Computed values

Ru(0001), with a quarter layer of O in hcp hollows (2×2), C atom (bonded to 2 H and 2 C; one of 2 alike) of intact adsorbed BuSH, coverage 0.99 per nm²
functional: RPBE ΔSCF on r2SCAN+rVV10 geometries
remark: not checked against measurements; the hole is probably overscreened in this small cell
core-level C 1s binding-energy shift (relative to C bonded to 2 H and 2 C in gaseous BuSH, the lower in binding energy of 2 such, after adding the adsorbate-free surface's work function): -0.78 eV

GaN(0001) with its top Ga layer fully capped by OH and H2O in a 3:1 ratio, N atom (in C6H8N, which has no bond to the surface; bonded to 3 H and C; donating 3 H bonds to O) of reacted aniline (turned into C6H8N (with H from the slab, with no bond to the surface)), coverage 0.95 per nm²
functional: r2SCAN on r2SCAN+rVV10 geometries
remark: the slab has an unscreened polarization field; the surface is metastable, as it has a lower form; other products may be lower
N Bader charge (ground state): -1.33 e
N Bader charge (core-hole state, incl. hole charge): -1.31 e
Bader electron gain ΔN of the adsorbate in response to core ionization (overestimates the transferred charge): 0.17

homogeneous gas-phase protolytic reaction between Zn(C2H5)(OH) and H2O producing Zn(OH)2 and C2H6
functional: transition-state theory with Eckart tunneling on PBE0-D3(BJ)//ωB97X-D3(BJ)
remark: the same calculation in ωB97M-V missed its lab check on rates
log₁₀[k_∞(100 °C)/(cm³ molec⁻¹ s⁻¹)]: -24.3
log₁₀[k_∞(200 °C)/(cm³ molec⁻¹ s⁻¹)]: -22.2
log₁₀[k_∞(300 °C)/(cm³ molec⁻¹ s⁻¹)]: -20.6
log₁₀[k_∞(400 °C)/(cm³ molec⁻¹ s⁻¹)]: -19.5

amorphous Ta2O5 with 4.7 OH per nm², Ta atom (in C12H29N3Ta; bonded to 3 N, and to 2 O of the surface) of the adsorbed product of the step O-H* + Ta(NtBu)(NEt2)3 → O-Ta(NtBu)(NEt2)2* + HNEt2, coverage 0.79 per nm²
functional: r2SCAN ΔSCF on r2SCAN+rVV10 geometries
remark: its lab check passed, but had no case like this; one small patch, and a learned potential made the glass; the surface is metastable, as it has a lower form; its calibration, in a metal, may not carry over; the product may have lower forms; less sure for a transition metal in a compound
E_B(Ta 4f7/2) (adsorbate-free surface E_vac = 0, calibrated to one experimental line): 28.35 eV

4H-silicon carbide, Y_C defect, 4H polytype, quasi-cubic (k) C site, charge +3, Y relaxed off the site, like an interstitial beside a vacancy
functional: HSE06 (partly with r2SCAN force constants) + T-matrix
remark: not checked against measurements; the defect's scattering is probably a little low; a charged defect's resonance can depend on the cell's size; from a small supercell, whose images affect the defect strongly
lowest resonant phonon-scattering frequency, sharp or broad, from the scattering phase shifts: 3.9 THz

InAlP2 (P-4m2) with Sn on 6.25% of the In sites (6.8×10²⁰ cm⁻³), ordered alloy, periodic array of neutral dopants, at the undoped r2SCAN lattice, no spin-orbit coupling
functional: TASK on r2SCAN geometries
remark: not checked against measurements; its carriers are neither clearly free nor bound
fraction of the conduction band edge state on tin: 6.3 %
minority-minus-majority spin splitting of the conduction band minimum (CBM): 0.031 eV

Ge(111):H (1 H per top Ge), etch step (*Ge)GeH3 + HF(g) + H2O(g) → *GeH + GeH3F(g) + H2O(g) (HF breaking the last Ge-Ge back bond, with H2O as the proton's relay), 1.25 nm² cell
functional: HSE06-D3(BJ)//r2SCAN+rVV10 with a CCSD(T) cluster correction
remark: not checked against measurements
E(slab with both reactants co-adsorbed) − E(slab) − ΣE(isolated molecules): -0.61 eV
reaction energy from separated reactants to separated products: 0.23 eV
ΔE (separated reactants → adsorbed products): -0.30 eV
energy cost of releasing both volatile products from the surface into the gas phase: 0.53 eV

GaN (P63mc) with As on 2.78% of the N sites (1.2×10²¹ cm⁻³), periodic array of neutral dopants, at the undoped r2SCAN lattice, no spin-orbit coupling
functional: TASK on r2SCAN geometries
remark: not checked against measurements; the valence band edge is ill-defined
calculated mean height above the valence band edge of the impurity band in the forbidden gap: 0.26 eV
calculated energy of the in-gap impurity band bottom with respect to the valence band edge: 0.04 eV
calculated in-gap impurity band maximum above the valence band edge: 0.56 eV
proportion of in-gap impurity band states occupied by electrons: 100 %
As-projected weight of the in-gap impurity band: 23 %
percentage of the dopant-induced band in the gap residing on the atoms next to arsenic: 15 %

amorphous mixed oxide of indium, gallium and zinc in the atomic proportions 3:2:1, O atom (bonded to 2 In and 2 Ga; 3.71 Å from the defect) at an O vacancy holding two H (charge 0; as two H on metals; the missing O was bonded to 2 In and 1 Ga; nearest metals Ga at 2.0 Å, In at 2.0 Å, In at 2.2 Å, Ga at 3.2 Å and Ga at 3.4 Å)
functional: HSE06 on r2SCAN geometries
remark: such values missed their lab check; a learned potential made the glass
¹⁷O quadrupole coupling C_Q (eQV_zz/h): -2.12 MHz

Ir(111), with a quarter layer of O in fcc hollows (2×2), surface O atom (bonded to Ir, and to Al of the adsorbate; 0.9 Å above the adsorbate-free surface's top heavy atom) beside reacted AlH3(NMe3) (split into C3H11AlN (on Ir and O) and H (on Ir)), coverage 0.98 per nm²
functional: r2SCAN+rVV10
remark: other products may be lower
d(O–Ir): 2.05 Å
O–Al bond length to the adsorbate: 1.71 Å

the aqueous oxidation of the In-P bond of In(OH)2(H2O)-PH2 (a cluster model of InP) by H2O2, 4 further explicit waters, etchant at 1 mol/L, multistep oxidation
functional: ωB97M-V/C-PCM//B3LYP-D4
remark: this method missed its lab check; the change with temperature is unreliable; B3LYP-D4 and ωB97M-V disagree, so the saddle may be misplaced; probably too high, as this functional overestimates saddles with a long O-O bond; the metal has fewer neighbors than in many solids, so may react far more easily than its film; the metal may hold too few waters; ωB97M-V's barriers on metals are below measured ones
log10 of the Eyring rate constant per bond (s⁻¹) at 80 °C and 1 M etchant: -4.9

a shorted capacitor of polar (Pca21) Hf0.5Zr0.5O2 (001) between Mo(110) electrodes, 8 cation planes thick, ordered alloy, bcc Mo strained to fit the film, abrupt single-domain model, polarization counted from cubic fluorite, with Ta in place of the metal of the electrode's first plane at its top interface
functional: LDA on r2SCAN+rVV10 geometries
remark: not checked against measurements
change in mean electron barrier of both interfaces on polarization reversal (P_up − P_down): -0.02 eV
up-polarity energy with respect to down polarity: 0.30 J/m2